With r²SCAN, we obtain for the (010) surface of Nd3Ir in Pnma a work function φ of 2.7 eV.